First-principles data

At the PBE level, Sr2MgWO6 [I4/m] (-2% biaxial strain in the (001) plane) shows a static dielectric constant of 20.7. At the PBEsol level, alpha-PbO2-type SnO2 [Pbcn] (remark: doubtful) shows a static dielectric constant of 12.8. In the lab, SnO2 (P42/mnm) shows a static permittivity of 9 (ceramic). According to PBE+D3(BJ), In3GaS4 [Pm] (remark: doubtful) has a static dielectric constant of 9.8. According to r²SCAN, α-LiAlO2 (uniaxially strained by -1.5% along [0001], zero transverse strain) has a static dielectric constant of 10.5.